Computed values

Formula, Symmetry, Functional, Result
double perovskite Ba₂LuOsO₆, -, r²SCAN with spin–orbit coupling, orbital moment μL of Os for spins parallel to the c axis -0.087 μB; orbital moment μL of O for spins parallel to the c axis 0.009 μB; Os orbital moment for magnetization along [110] -0.086 μB; O orbital moment for magnetization along [110] 0.009 μB
Ti2MnPt3, P4/mmm, r²SCAN with spin–orbit coupling, orbital moment μL of Mn for spins parallel to the c axis 0.020 μB; μ_orb of Mn (spins ∥ a) 0.016 μB
MoMn₅Co₆, Immm, r²SCAN with spin–orbit coupling, orbital moment μL of Mo for spins parallel to the c axis 0.008 μB; Mo orbital magnetic moment (spin quantization axis along b) 0.009 μB
TiCoRhCu, Pmmm, r²SCAN with spin–orbit coupling, Ti orbital magnetic moment (spin quantization axis along b) -0.012 μB
V6Mn5Co, Immm, r²SCAN with spin–orbit coupling, Co orbital magnetic moment (spin quantization axis along b) 0.020 μB
V4MoMn, P-3m1, r²SCAN with spin–orbit coupling, orbital moment μL of Mn for spins parallel to the c axis 0.006 μB; μ_orb of Mn (spins ∥ a) 0.009 μB
FePd₉In₂, P4/mmm, r²SCAN with spin–orbit coupling, orbital moment μL of Fe for spins parallel to the c axis 0.058 μB
Li2BaCoO4, I-42m, r²SCAN with spin–orbit coupling, orbital moment μL of Co for spins parallel to the c axis 0.038 μB; orbital moment μL of O for spins parallel to the c axis 0.002 μB; μ_orb of Co (spins ∥ a) 0.038 μB; μ_orb of O (spins ∥ a) 0.003 μB